Computed values

Q: What does DFT-r2SCAN give for hcp Li [#194]?
A: The rms electron velocity at the Fermi level is 8.78 10⁵ m/s, the plasma frequency ωp along a is 6.63 eV, the intraband plasma frequency for b-axis polarisation is 6.63 eV and the ωp (E ∥ c) is 6.68 eV.

Task: estimate the r2SCAN+U+rVV10 result for Föppl-structure Li2O2.
Answer: density ρ 2.42 g cm⁻³ and decomposition energy (negative if stable) -45 meV atom⁻¹
When it is measured, the density is 2.3 g/cm³.

Task: estimate the r2SCAN+rVV10 result for zinc-blende AlP [#216].
Answer: formation energy from the elements -0.73 eV atom⁻¹
Experimentally, it has a formation enthalpy of -166.5 kJ/mol (single crystal, 298 K).

Q: What does r2SCAN+U give for LuMoO4 [C2/c]?
A: The lowest optical phonon frequency at Γ is 111 cm-1.

Task: estimate the r2SCAN+rVV10 result for the monoclinic intermetallic Rh2Pt7 (11-2) surface [#12].
Answer: surface formation energy 2.40 J/m²

Task: estimate the G0W0 from r2SCAN, with spin-orbit coupling where it matters, at 300 K result for hexagonal CaGa2P2 (calcium gallium phosphide) [#194].
Answer: m*_DOS (holes, G0W0) 0.27 mₑ

Q: What does DFT-HSE06 give for orthorhombic Hf6PtC4 (hafnium platinum carbide) [#63]?
A: The calculated bandgap energy is 0.00 eV.

Task: estimate the DFT-r2SCAN result for the hexagonal BaGa(BO3)F2 (0001) surface [#190].
Answer: surface formation energy 0.62 J/m²

Q: What does G0W0 with the Wannier-Mott model (from r2SCAN) give for chalcopyrite CdSiAs2 [I-42d] (remark: with the binding by the Wannier-Mott model)?
A: The calculated Eg^opt (G0W0+BSE) is 1.48 eV and the lowest G₀W₀-BSE excitation energy at Q = 0 is 1.48 eV.
In experiments on it, the band gap is 1.55 eV (chalcopyrite).

Q: What does r2SCAN+rVV10 give for LuCuIn [P-62m]?
A: The current spin polarisation (positive for majority spin) is 0.00 %, the rms electron velocity at the Fermi level is 6.35 10⁵ m/s, the smallest principal plasma frequency is 2.67 eV, the electron mean free path–resistivity product λρ_0 is 19.5 10⁻¹⁶ Ω m², the ρλ along the best axis is 9.5 10⁻¹⁶ Ω m² and the ρλ along the worst axis is 41.7 10⁻¹⁶ Ω m².

Q: What does DFT-r2SCAN give for orthorhombic intermetallic Y2ThPd [#62]?
A: The formation energy from the elements is -0.42 eV atom⁻¹.

Task: estimate the r2SCAN with the coupling to phonons result for monoclinic Sc5O7 (scandium oxide) [#12].
Answer: linear specific heat coefficient γel (r2SCAN, incl. any SOC correction) 4.30 mJ/(mol K²)

Q: What does r2SCAN+U give for monoclinic V6O13 (vanadium oxide) [#12]?
A: The modulus of rigidity (G) is 74 GPa and the Young's modulus E is 194 GPa.

Task: estimate the r2SCAN with independent particles and HSE06's gap, at long wavelengths result for Ca3Ga2O6 [P21] (gap: HSE06, wavelength: 205, thickness: 500).
Answer: index of refraction n(λ → ∞) at the independent-particle level 1.72 and long-wavelength birefringence in the independent-particle approximation 0.040

Q: What does DFT-r2SCAN give for the orthorhombic intermetallic Ca2Pt3Sn5 (021) surface [#36]?
A: The surface formation energy is 0.85 J/m².

Task: estimate the DFT (r2SCAN) result for orthorhombic CrSbO4 [#65] (start: r²SCAN).
Answer: r²SCAN bandgap before the G₀W₀ correction 1.24 eV